| crystal | symmetry | functional | result |
|---|---|---|---|
| La7Co2Ag2 | Cmmm, orthorhombic | r2SCAN meta-GGA | first-neighbor distance r(Ag–Ag) 2.67 angstrom; minimum La–Co interatomic distance 2.70 angstrom |
| Zr2CoZn | P4/mmm | r2SCAN meta-GGA | minimum Zr–Co interatomic distance 2.79 angstrom; minimum Zr–Zn interatomic distance 2.87 angstrom |
| Fe3Ni12Rh | P4/mmm, tetragonal | r2SCAN meta-GGA | minimum Fe–Ni interatomic distance 2.48 angstrom; first-neighbor distance r(Ni–Ni) 2.48 angstrom; minimum Ni–Rh interatomic distance 2.50 angstrom |
| RbCrP2Se7 | C2, monoclinic | r2SCAN+rVV10 | minimum P–Se interatomic distance 2.18 angstrom; minimum Cr–Se interatomic distance 2.53 angstrom; minimum Rb–Se interatomic distance 3.49 angstrom |
| BaCrS3 | Pnma, orthorhombic | r2SCAN meta-GGA | minimum Cr–S interatomic distance 2.23 angstrom; minimum Ba–S interatomic distance 3.22 angstrom |
| ScFeGe | I4/mmm | r2SCAN meta-GGA | minimum Fe–Ge interatomic distance 2.56 angstrom; minimum Sc–Ge interatomic distance 2.74 angstrom |
| CoCrPaO6 | P-1 | r2SCAN+U | minimum Cr–O interatomic distance 1.62 angstrom; minimum Co–O interatomic distance 1.99 angstrom; minimum Pa–O interatomic distance 2.02 angstrom |
| Sc2BC2 | I4/mmm, tetragonal | r2SCAN meta-GGA | minimum B–C interatomic distance 1.48 angstrom; minimum Sc–C interatomic distance 2.23 angstrom |
| PbCmV2O8 | I-4m2, tetragonal | r2SCAN meta-GGA | minimum V–O interatomic distance 1.71 angstrom; d_NN(Cm–O) 2.36 angstrom; minimum Pb–O interatomic distance 2.39 angstrom |
| MgCoRuSn | F-43m, cubic | r2SCAN meta-GGA | minimum Co–Sn interatomic distance 2.69 angstrom; minimum Mg–Ru interatomic distance 2.69 angstrom |
| Cu6Zn2Ge | P-1, triclinic | r2SCAN meta-GGA | minimum Cu–Zn interatomic distance 2.53 angstrom; first-neighbor distance r(Cu–Cu) 2.55 angstrom; minimum Cu–Ge interatomic distance 2.58 angstrom |
| Ta2NbAl2 | P4/mbm, tetragonal | r2SCAN meta-GGA | first-neighbor distance r(Al–Al) 2.47 angstrom; minimum Ta–Al interatomic distance 2.63 angstrom; minimum Nb–Al interatomic distance 2.75 angstrom |